Calculated properties

Compound; Symmetry; Theory; Volume-specific absorption cross-section σ_abs/V of a small sphere in H₂O (400–700 nm) [μm²/μm³]; Volume-specific absorption cross-section σ_abs/V of a small sphere in H₂O (700–1350 nm) [μm²/μm³]
ZrSn₂; P6₂22, #180; r²SCAN; 12; 4.5
LaNiP₂; I4̄m2, #119; r²SCAN; 14; 10
LiIr; P6̄m2, #187; r²SCAN; 8.1; 3.9
Pt₃Zn₅; Cmmm, #65; r²SCAN; 19; 4.5
Ho₇Co₆Sn₂₃; P3̄m1, #164; r²SCAN; 10; 3.1
Zr₆AuZn₅; Immm, #71; r²SCAN; 14; 5.2
SrAu6Sn2; P4/mmm; r²SCAN; 16; 5.2
TaNb₂Zn; P4/mmm, #123; r²SCAN; 12; 3.6
Au₆Zn₈Ge; R3̄, #148; r²SCAN; 13; 3.3
TiFeIr₄Zn₂; P4/mmm, #123; r²SCAN; 7.6; 2.5
Ta₄Co₃; P6/mmm, #191; r²SCAN; 9.6; 3.4
CaCu₂Sn₂; C2/m, #12; r²SCAN; 14; 7.8
Ca₂Au₄Ga₃Sn; P4̄m2, #115; r²SCAN; 24; 4.1
Heusler Co₂MnGa; -; r²SCAN; 8.1; 5.9
Y₂ScSb₃; C2/m, #12; r²SCAN+rVV10; 13; 4.5
Sr₂Ag₃GaGe₄; P4̄m2, #115; r²SCAN; 17; 6.8
SrIrZnSn₂; P4/nmm, #129; r²SCAN; 20; 7.1
YRuP; Pnma, #62; r²SCAN; 13; 5.3
Sc₄AuGeO; Cmcm, #63; r²SCAN; 18; 6.0
Ba3Zn4Si4; Immm; r²SCAN; 13; 5.5
Ba₃Mg; P4/mmm, #123; r²SCAN; 40; 9.1
V₄SiC₂P; P6̄m2, #187; r²SCAN; 14; 4.1
Sc₃IrSi₃; C2/m, #12; r²SCAN; 13; 7.2
Sc3Rh2Pd; P4/mmm; r²SCAN; 25; 6.3
Sc4RhPd5; C2/m; r²SCAN; 18; 6.2
Ba₂CaRuO₆; Fm3̄m, #225; r²SCAN; 15; 1.3
VMoRuPt; Pmmm; r²SCAN; 8.1; 3.5
Ta2MnFe3; P63/mmc; r²SCAN; 12; 3.4
Ca₄Zn₂In; R3̄m, #166; r²SCAN; 35; 4.7
RhBiP; P2₁/c, #14; r²SCAN; 7.6; 2.7
Sr3Al4; Immm; r²SCAN; 24; 6.2
Hf₄C₃; R3̄m, #166; r²SCAN; 15; 6.5